Within r²SCAN+rVV10, wurtzite GaN alloyed with B at 8.33% of the cation sites ((0001) film, in-plane biaxial strain +3%, a single quasi-random Ga44B4N48 configuration) (remark: not checked against measurements) is found to have an ε⊥(0) relative to c at fixed strain of 11.00 and a low-frequency dielectric constant for E ∥ c, clamped cell of 11.13.
wurtzite AlN alloyed with Y at 16.7% of the cation sites ((0001) film, in-plane biaxial strain -1%, a single quasi-random Al40Y8N48 configuration) was studied in DFT (LDA) (remark: not checked against measurements), where its ε⊥(0) relative to c at fixed strain equals 9.40 and its low-frequency dielectric constant for E ∥ c, clamped cell equals 11.48.
wurtzite AlN alloyed with Sc at 33.3% of the cation sites ((0001) film, in-plane biaxial strain -3%, a single quasi-random Al32Sc16N48 configuration) was studied in DFT (LDA) (remark: not checked against measurements), where its ε⊥(0) relative to c at fixed strain equals 9.59 and its low-frequency dielectric constant for E ∥ c, clamped cell equals 11.69.
wurtzite Al0.75Sc0.25N with Mg on 8.33% of the cation sites and Ti on 8.33% of the cation sites (stress-free, one quasi-random Al28Sc12Ti4Mg4N48 cell) was studied in DFT (LDA), where its ε⊥(0) relative to c at fixed strain equals 10.16 and its low-frequency dielectric constant for E ∥ c, clamped cell equals 14.96.
wurtzite Al0.67Sc0.33N with B on 8.33% of the cation sites ((0001) film at -3% biaxial strain, one quasi-random Al28Sc16B4N48 cell) was studied in DFT-r2SCAN (remark: not checked against measurements), where its ε⊥(0) relative to c at fixed strain equals 10.10 and its low-frequency dielectric constant for E ∥ c, clamped cell equals 13.47.
Within r²SCAN+rVV10, wurtzite GaN alloyed with B at 2.08% of the cation sites (unstressed, disorder represented by a single Ga47BN48 quasirandom cell) (remark: not checked against measurements) is found to have an ε⊥(0) relative to c at fixed strain of 9.62 and a low-frequency dielectric constant for E ∥ c, clamped cell of 10.59.
lithium- and titanium-codoped wurtzite AlN, with 4.17% and 8.33% of cation sites occupied, respectively (unstressed, disorder represented by a single Al42Ti4Li2N48 quasirandom cell) was studied in DFT (LDA), where its ε⊥(0) relative to c at fixed strain equals 8.93 and its low-frequency dielectric constant for E ∥ c, clamped cell equals 11.04.
w-ZnO:Mg with Mg at 50% of cation sites, filling adjacent (0001) cation layers successively (unstrained Zn24Mg24O48 supercell) was studied in DFT-r2SCAN (remark: not checked against measurements), where its ε⊥(0) relative to c at fixed strain equals 6.97 and its low-frequency dielectric constant for E ∥ c, clamped cell equals 7.65.
wurtzite Al0.83Sc0.17N alloyed with Lu at 16.7% of the cation sites (unstressed, disorder represented by a single Al32Sc8Lu8N48 quasirandom cell) was studied in DFT-HSE06, where its ε⊥(0) relative to c at fixed strain equals 9.29 and its low-frequency dielectric constant for E ∥ c, clamped cell equals 12.30.
wurtzite ZnO alloyed with Mg at 33.3% of the cation sites ((0001) film, in-plane biaxial strain -3%, a single quasi-random Zn32Mg16O48 configuration) was studied in DFT-PBEsol (remark: not checked against measurements), where its ε⊥(0) relative to c at fixed strain equals 7.68 and its low-frequency dielectric constant for E ∥ c, clamped cell equals 8.31.
wurtzite GaN alloyed with Sc at 12.5% of the cation sites (unstressed, disorder represented by a single Ga42Sc6N48 quasirandom cell) was studied in DFT-r2SCAN (remark: not checked against measurements), where its ε⊥(0) relative to c at fixed strain equals 10.05 and its low-frequency dielectric constant for E ∥ c, clamped cell equals 11.47.
Within DFT (LDA), wurtzite Al0.75Sc0.25N with Zr on 6.25% of the cation sites and compensating vacancies on 2.08% of the cation sites (stress-free, one quasi-random Al32Sc12Zr3N48 cell) is found to have an ε⊥(0) relative to c at fixed strain of 10.03 and a low-frequency dielectric constant for E ∥ c, clamped cell of 15.94.
Within DFT-PBEsol, wurtzite GaN with Zn on 4.17% of the cation sites and Ti on 4.17% of the cation sites (stress-free, one quasi-random Ga44Zn2Ti2N48 cell) (remark: not checked against measurements) is found to have an ε⊥(0) relative to c at fixed strain of 10.56 and a low-frequency dielectric constant for E ∥ c, clamped cell of 11.88.
Within DFT (LDA), zinc- and silicon-codoped wurtzite AlN, with 16.7% and 16.7% of cation sites occupied, respectively ((0001) film, in-plane biaxial strain +3%, a single quasi-random Al32Zn8Si8N48 configuration) (remark: not checked against measurements) is found to have an ε⊥(0) relative to c at fixed strain of 9.65 and a low-frequency dielectric constant for E ∥ c, clamped cell of 10.68.
Within DFT (LDA), wurtzite AlN alloyed with La at 8.33% of the cation sites ((0001) film, in-plane biaxial strain 0%, a single quasi-random Al44La4N48 configuration) (remark: not checked against measurements) is found to have an ε⊥(0) relative to c at fixed strain of 9.85 and a low-frequency dielectric constant for E ∥ c, clamped cell of 11.85.
hexagonal wurtzite ZnO with 4.17% anion-site S doping (unstrained Zn48O46S2 supercell) was studied in r²SCAN+rVV10 (remark: not checked against measurements), where its ε⊥(0) relative to c at fixed strain equals 8.85 and its low-frequency dielectric constant for E ∥ c, clamped cell equals 9.72.